compound; space group; case; theory; remark; result
H-covered Si(110); -; reaction H(g) + H* → H2(g) (abstraction by a radical) at a surface Si atom, 1.25 nm² cell; RPBE//r2SCAN+rVV10; not checked against measurements; "overall reaction energy, from separated reactants to separated products -1.25 eV; reaction energy ΔE, separated reactants → adsorbed products (before desorption) -1.24 eV; E_des (product) 0.00 eV"
hcp hafnium; -; r2SCAN-relaxed structure; LAK; -; average carrier speed at the Fermi level 5.62 ×10⁵ m/s
elementary step CCHCHCHCHCC* + * → CCCHCHCHCC* + H* on Mo(110); -; -; r2SCAN+rVV10//rev-vdW-DF2; not checked against measurements; ΔE of reaction with adsorbates at infinite separation -0.22 eV
gallium(III) nitride (GaN); -; point defect Na_Ga, charge -1, spin 1/2, about Cs symmetry, nucleus: Ga with 4 N at 1.93 to 1.95 Å, 1.95 Å from the atom with the most spin; r2SCAN on HSE06 geometries; -; "⁶⁹Ga quadrupolar coupling constant CQ 14.7 MHz; net spin within the atom's Voronoi cell -0.006 electrons"
AlN(10-10), with one NH2 on each top Al and one H on each top N, after replacing 1.1 NH2 per nm² by Cl; -; A = 0.93 nm² per surface cell; rev-vdW-DF2//r2SCAN+rVV10; -; surface-modification-induced change in vacuum level relative to the electrostatic potential at the slab center 0.43 eV
gaseous ZnCl(OEt); -; name: chloro(ethoxo)zinc; binary-encounter-Bethe (BEB) theory on Hartree-Fock orbitals with an ωB97M-V threshold; not checked against measurements; "total EI cross section (10 eV) 0.0114 Å²; total EI cross section (12 eV) 0.218 Å²; total EI cross section (15 eV) 1.30 Å²; total EI cross section (20 eV) 3.85 Å²; total EI cross section (30 eV) 7.67 Å²; total EI cross section (50 eV) 11.2 Å²"
amorphous In-Ga-Zn oxide (In:Ga:Zn = 10:1:1); -; "O atom (bonded to 4 In; 2.99 Å from the defect) at interstitial H (charge -1; as H on metal; nearest metals In at 1.8 Å, In at 2.1 Å, In at 2.8 Å, In at 2.8 Å and In at 2.8 Å)"; DFT (r2SCAN); "not checked against measurements; a learned potential made the glass; usually not the lowest form at this charge; without the cell's charged background, about 0.2 eV higher per unit of positive charge; with the core hole its sign may differ"; "O 1s BE shift (initial state only) vs. mean O BE of the defect-free film 0.08 eV; initial-state O 1s core-level binding energy shift relative to the same atom in the defect-free structure -0.19 eV"
α-quartz silicon dioxide; -; nearest-neighbor Mg_Si–v_O pair, charge +1, spin 1/2, about C1 symmetry, nucleus: O with 1 Si at 1.57 Å and 1 Mg at 1.80 Å, 3.14 Å from the atom with the most spin; hybrid DFT (HSE06); HSE06, which gave the structure, may spread the hole too far; "smallest-magnitude principal value of the ¹⁷O hyperfine tensor 3.06 MHz; ¹⁷O HFC principal value Aii (second largest in magnitude) 3.24 MHz; ¹⁷O principal hyperfine coupling constant (largest in magnitude) -10.2 MHz; core-polarization contribution to the ¹⁷O isotropic hyperfine coupling constant 3.62 MHz"
gas-phase dissociation BBr3(py)⁻ → BBr3⁻ + pyridine; -; py: pyridine; ωB97M-V//ωB97X-D3(BJ); not checked against measurements; dissociation energy (T = 0 K) 1.97 eV
KTaO3 with the perovskite structure; -; (001) film at +2% biaxial strain, space group Amm2; G0W0@PBEsol on r2SCAN+rVV10 geometries; not checked against measurements; calculated energy gap 4.2 eV
aqueous equilibrium [SiO(OH)3]⁻ + HF ⇌ [SiF(OH)4]⁻; -; -; LC-ωPBE-D3(BJ)/SMD//B3LYP-D4 with no outer waters; not checked against measurements, and ωB97M-V/SMD's mean absolute error on binding constants is 8.1 log units; base-10 logarithm of the equilibrium constant at 25 °C 9.3
gallium zinc oxide (amorphous, 2 Ga per 1 Zn); -; "Ga atom (neighbours O at 1.81, 1.87 and 1.93 Å; nearest metal Zn at 3.01 Å; 1.92 Å from the defect) with the most spin in its sphere at an O vacancy (charge +1; the missing O was bonded to 2 Ga and 1 Zn; nearest metals Zn at 1.9 Å, Ga at 1.9 Å, Ga at 2.5 Å, Ga at 3.1 Å and Ga at 3.2 Å)"; LAK on r2SCAN geometries; "not checked against measurements; a learned potential made the glass; the isotropic part lacks core polarization; this form is never the stable one in HSE06"; "isotropic ⁶⁹Ga hyperfine interaction A_iso 1807 MHz; smallest-magnitude principal component of the ⁶⁹Ga HFC tensor 1740 MHz; intermediate-magnitude principal value of the ⁶⁹Ga hyperfine tensor 1743 MHz; largest-magnitude principal value of the ⁶⁹Ga hyperfine tensor 1937 MHz"
Si-rich a-SiN:H with 13 at.% H (Si52N56H16 model); -; reaction Si-Si + H2O → Si-OH + H-Si of one molecule with one Si-Si bond, lowest value found among bonds of this type; rev-vdW-DF2 on r2SCAN+rVV10 geometries; "the same calculation in r2SCAN+rVV10 missed its lab check on reaction energies; the glass is a bond-switching model"; reaction energy ΔE referenced to the isolated molecule and the bare glass, negative if favorable -2.77 eV
Σ19 (331)[1-10] symmetric tilt grain boundary in fcc Ir; -; -; PBEsol with spin–orbit coupling + Landauer transport; the same calculation in r2SCAN missed its lab check; "areal resistance 0.687 fΩ m²; average probability of electron reflection 56.6 %; Landauer conductance per unit area 0.8238 ×10¹⁵ S/m²"
Al in place of Hf at the 180° domain wall on (110) in polar orthorhombic (Pca21) HfO2; -; with the tetragonal pattern reversed and the polar layers in register, charge -1, defect at (0, 0, 0) of the non-polar parent's cell, one defect per 73 Å² of wall; r2SCAN on r2SCAN+rVV10 geometries; "not checked against measurements; uncorrected for its images' field, which can attract the wall"; "energy of attraction between the defect and the domain wall (negative if they repel) 0.107 eV; unsigned energy difference of the defect between the two domains 0.000 eV"
isolated neutral Na–Pt atom pair; -; pair energy minus the sum of the isolated-atom energies, lowest state found; scalar-relativistic PBE0; not checked against measurements; "pair potential V(r) at r = 0.6 Å 701.7 eV; pair potential V(r) at r = 0.7 Å 411.3 eV; pair potential V(r) at r = 0.8 Å 252.0 eV"
zinc-blende GeSi; F-43m; point defect Mg_Ge, ordered model, q = -2, n_def = 1×10²⁰ cm⁻³, without phonon-carrier scattering; HSE06 (partly with r2SCAN force constants) + T-matrix and Boltzmann transport; "the same calculation in r2SCAN missed its lab check on dopants that give free carriers; the change in the bonds probably reaches beyond the atoms calculated; the real, disordered material conducts heat much less well"; "relative lowering of the 300 K lattice thermal conductivity 59 %; increase in thermal resistivity at 300 K 11 m K/kW"
CCCC(a) → CCC(a) + C(a), NiAl(110), Al/Ni termination; -; -; rev-vdW-DF2; this method missed its lab check; reaction barrier measured from the adsorbed reactant 1.47 eV
interstitial hydrogen near the SiO2-on-Si0.75Ge0.25(110) interface, Si0.75Ge0.25 strained to Si; -; 5.2 Å into the amorphous SiO2 from interface 2, bonded to 1 O at charge +1, bonded to 1 Si at charge -1, Fermi level at the VBM of Si0.75Ge0.25, against H2 molecules; hybrid DFT (HSE06); "one site in one model; not checked against measurements"; "formation energy of the defect with charge q = +1 0.88 eV; formation energy of the defect with charge q = 0 2.38 eV; formation energy of the defect with charge q = -1 2.76 eV"
dissociation of adsorbed TiI2 into adsorbed TiI and I on the N/Ti-terminated TiN(100) surface; -; -; harmonic transition-state theory on optB88-vdW//rev-vdW-DF2; "the same calculation in rev-vdW-DF2 missed its lab check on barriers; the saddle has no imaginary mode on a rigid slab"; "log10 k_fwd (s⁻¹) at 200 °C -1.3; log10 k_fwd (s⁻¹) at 300 °C 1.0; log10 k_fwd (s⁻¹) at 400 °C 2.7; log10 of the reverse rate constant in s⁻¹ at 300 °C, per site at unit coverages 10.5"
a free-standing (112) film of 8 cation layers cut from tetragonal (P42/nmc) HfO2; -; indexed on a 3.6 × 3.6 × 5.2 Å cell, with 3 × (O replaced by 2 F) on each face per 36 Å² cell; PBEsol on r2SCAN+rVV10 geometries; "not checked against measurements; the film left that phase as it relaxed, and what it became depends on the search"; "surface excess energy per unit area, averaged over the top and bottom surfaces and referenced to the crystal and free HF and H2O at 0 K -1.103 J m-2; E_rel w.r.t. bulk monoclinic P21/c, HF(g) and H2O(g) at 0 K -178.1 meV per cation; E(products) − E(reactants) per O replaced by 2 F when the clean slab reacts with HF and liberates H2O -2.123 eV; absolute electrostatic potential energy difference between the vacuum regions on either side of the slab 0.01 eV"
HfSiO4; I41/amd; vacancy of Si, charge 0, spin 1, about C1 symmetry, nucleus: O with 1 O at 1.21 Å and 2 Hf at 2.39 to 2.64 Å, 1.21 Å from the atom with the most spin; hybrid DFT (HSE06); "a lower, rearranged state exists; the state is in doubt"; "smallest-magnitude principal value of the ¹⁷O hyperfine tensor 38.7 MHz; ¹⁷O HFC principal value Aii (second largest in magnitude) -61.7 MHz; ¹⁷O principal hyperfine coupling constant (largest in magnitude) -73.7 MHz; core-polarization contribution to the ¹⁷O isotropic hyperfine coupling constant 56.8 MHz"
tetragonal P42/nmc Hf0.5Zr0.5O2 with Sn substituting 6.25% of the cations; -; cell and ions relaxed to zero stress, single Hf15Zr15Sn2O64 SQS cell; DFT-PBEsol; "the same calculation in r2SCAN+rVV10 missed its lab check; functionals disagree widely"; "average clamped static dielectric constant 69.7; minimum principal static dielectric constant (clamped, constant strain) 21.1; ε2^S (static, ε1^S ≤ ε2^S ≤ ε3^S, principal values) 85.5; largest eigenvalue of the static dielectric tensor at fixed strain 102.6"
gaseous MoO(OH); -; name: hydroxooxomolybdenum; ωB97M-V//ωB97X-D3(BJ); -; "Mo 5s character of the vertically ionized orbital 48 %; Mo 4d character of the vertically ionized orbital 29 %; O 2p character of the vertically ionized orbital 15 %; hole-orbital weight outside the occupied free-atom shells (vertical ionization) 8 %; RMS radius of the orbital vacated by vertical ionization 1.6 Å"